Simulation summary

| compound | symmetry | system | theory | result |
|---|---|---|---|---|
| potassium rubidium fluoride (KRb2F3) | I4/mmm, No. 139 | - | MS1 | conduction-band effective mass 0.67 m0 |
| Ti-Ni compound TiNi2 | Cmcm, No. 63 | - | r2SCAN | D_calc 7.556 g cm⁻³; mean nearest-neighbor separation 2.442 Å; lattice parameter a 7.743 Å; lattice constant b 4.459 Å; c 4.208 Å; ⟨d⟩ from the Ti site to its 10 NNs 2.558 Å |
| Li2HfCl6 | R-3 | - | r²SCAN+D3(BJ) | softest optical mode frequency at q = 0 (negative if unstable) 90.81 cm-1 |
| indium scandium nitride (InSc2N3) | I-4m2, No. 119 | in the InGa2N3 lattice | HSE06 | calculated minimum vertical band gap 3.509 eV |